DFT results

Al diffusing along the (11-21)[1-100] STGB of hcp Ru by r2SCAN (remark: this method missed its lab check) -> migration barrier of the pair of substitutional Al and a vacancy on Ru sites (along [1-100]) 1.42 eV, migration barrier of the pair of substitutional Al and a vacancy on Ru sites (along [11-2-6]) 1.42 eV